CuZn(110) on PbWO4(001) (scheelite structure); r²SCAN+rVV10 (remark: this method failed a lab check: a work of adhesion's change between two substrates); W_sep: 0.48 J m-2; adhesion energy W_ad (capped at twice the metal's surface energy): 0.48 J m-2; Young–Dupré contact angle: 135 deg
ScSe (100) (Fm-3m)/IrP3 (100) (Im-3) junction; r²SCAN+rVV10 (remark: this method failed a lab check: work of separation); W_sep: 2.25 J m-2